Simulation summary

crystal & space group & case & method & remark & result \\
\hline
AgCuGeTe4Zn & No. 82 & - & PBEsol & - & D(E) averaged from about 0.4 eV below to about 0.4 eV above E_F 0.197 states/eV per atom; isotropic shear modulus μ (Hill approximation) 19.26 GPa; VRH-averaged elastic modulus E 51.47 GPa; elastic stiffness coefficient c11 69.22 GPa; elastic stiffness coefficient c12 43.12 GPa; elastic stiffness coefficient c13 44.78 GPa \\
Nb2Co2In & P4/mbm & (100) surface, 10.5 Å film & PBEsol & - & work function Φ 4.20 eV \\
cubic antiperovskite Ca3OSn & - & substitutional S impurity at the Sn site, 1 in 7 & HSE06 & doubtful: it includes the strain energy of another functional's geometry & energy of substitution 0.92 eV \\
Al2AsGaSb2 & No. 119 & (100) face, 10.6 Å film & r²SCAN & - & VBM depth below vacuum 4.96 eV \\
YScO2 & R-3m & Bi substituting for Sc, 1 in 7 & r²SCAN & doubtful: the run may have ended in a false, metastable or unconverged electronic or spin state & energy of substitution 1.14 eV \\
Nb2RuPd5 & Pbam & neutral O interstitial, 32-atom cell & r²SCAN & - & D(E) averaged from about 0.4 eV below to about 0.4 eV above E_F 0.454 states/eV per atom \\
Fe2Ir5Ni2 & No. 12 & (001) face, 11.1 Å film & PBEsol & not the ground state & D(E) averaged from about 0.2 eV below to about 0.2 eV above E_F 1.226 states/eV per atom; spin polarisation near the Fermi level -0.32 %; largest on-site spin moment 2.871 Bohr magnetons \\
Pb7S3Se2Te2 & No. 1 & substitutional P impurity at the Se site (site 1 of 2), 1 in 4 & PBEsol & - & a 4.289 Å; b-axis length 9.602 Å; cell parameter along the c axis 10.64 Å; average of the 6 shortest interatomic distances from the doping site 2.910 Å; ΔV_atom/V_atom -1.231 % \\
Pt2GeSi & Pmc21 & neutral Ge vacancy (site 1 of 2), 32-atom cell, from the pure elements & HSE06 & doubtful: it includes the strain energy of another functional's geometry & formation energy 1.11 eV \\
HfFe4Ge2 & P42/mnm & neutral Fe vacancy, 28-atom cell, from the pure elements & PBEsol & doubtful & formation energy 1.09 eV \\
CoNbTi2 & No. 65 & - & PBEsol & - & D(E) averaged from about 0.4 eV below to about 0.4 eV above E_F 1.027 states/eV per atom; isotropic shear modulus μ (Hill approximation) 42.66 GPa; VRH-averaged elastic modulus E 117.8 GPa; isotropic Poisson ratio (VRH) 0.381; polycrystalline longitudinal elastic wave velocity v_l 5.636 km s⁻¹; polycrystalline transverse sound velocity 2.475 km s⁻¹ \\
O6Si2V & No. 15 & (001) face, 5.0 Å film & HSE12s & doubtful: this k-mesh is coarse for a metal & electron affinity χ 4.58 eV \\
AlCu3Pt4 & No. 12 & (100) face, 9.9 Å film & vdW-DF3-opt1 & doubtful: it includes the strain energy of another functional's geometry & surface energy per unit area 2.12 J/m2 \\
Ba2Ga3Mg6 & No. 157 & substitutional Si impurity at the Ga site, 1 in 9 & v2-sregTM & - & D(E) averaged from about 0.4 eV below to about 0.4 eV above E_F 0.631 states/eV per atom \\
Bi2NiPt & No. 164 & - & PET-OMat-S (machine-learned potential) & - & isotropic shear modulus μ (Hill approximation) 31.10 GPa; VRH-averaged elastic modulus E 83.90 GPa; elastic stiffness coefficient c11 127.1 GPa; elastic stiffness coefficient c12 71.22 GPa; elastic stiffness coefficient c13 71.95 GPa; elastic stiffness coefficient c33 152.0 GPa \\
CZr3 & No. 166 & (11-20) face, 9.7 Å film & r²SCAN+D3(BJ)-ATM & - & surface energy per unit area 2.30 J/m2 \\
ordered In0.25Ga0.75 & No. 99 & - & HISS & - & D(E) averaged from about 0.4 eV below to about 0.4 eV above E_F 0.336 states/eV per atom \\
FrNa2Cu3P2 & R-3m & - & sX-LDA & - & calculated bandgap energy 1.49 eV \\
Ga2HfMgO6 & No. 146 & neutral interstitial Cu atom, 40-atom cell & TPSS & - & calculated max. energy gap near E_F 1.083 eV; calculated highest occupied to lowest unoccupied eigenvalue gap 0.000 eV \\
ordered Hf0.75Zr0.25C & No. 123 & (110) face, 6.9 Å film & r²SCAN+rVV10+SOC & - & work function Φ 3.85 eV \\
GaIn2SeTe2 & No. 5 & substitutional S impurity at the Se site, 1 in 5 & BEEF-vdW & - & energy of substitution 0.02 eV \\
In2Sb2S3Te3 & R3m & Zn substituting for In (next to 6 S), 25% Zn & r²SCAN+D3(BJ) & - & calculated highest occupied to lowest unoccupied eigenvalue gap 0.000 eV \\
Au2BaSbSn & No. 119 & (100) face, 9.4 Å film & r²SCAN & - & work function Φ 3.69 eV \\
Cl3LiZn & No. 36 & two-dimensional structure, 1 layer & HSE06+D3(BJ) & - & calculated minimum direct band gap 6.313 eV \\
VFePtPd & I-4m2 & (100) surface, 7.5 Å film & PBEsol & doubtful & work function Φ 4.63 eV \\
Fe2CoPtNi2 & P4mm & (110) surface, 7.3 Å film & HSE06 & - & magnetic moment per atom 1.73 μ_B/atom \\
Ag2BaF8Zn & No. 2 & neutral native F interstitial, 36-atom cell, from the pure elements & optPBE-vdW & doubtful: it includes the strain energy of another functional's geometry & formation energy -1.25 eV \\
Ta2WSe2Te4 & P3m1 & Br substituting for Se (site 1 of 2), 1 in 8 & HSEsol & doubtful: the cells may differ in a second way, such as a distortion that only some of them made, so their differences needn't come from the stated change & D(E) averaged from about 0.4 eV below to about 0.4 eV above E_F 0.467 states/eV per atom \\
AgInSn & No. 160 & (11-20) face, 6.7 Å film & HSE12s & - & calculated bandgap energy 0.00 eV \\
Ge3Ti4W & No. 140 & (101) face, 9.0 Å film & optB88-vdW & - & D(E) averaged from about 0.2 eV below to about 0.2 eV above E_F 0.992 states/eV per atom \\
As2PY3 & No. 12 & - & LDA & - & calculated bandgap energy 0.00 eV \\
AlHf6InP2 & No. 38 & - & HSE06 & - & calculated bandgap energy 0.00 eV \\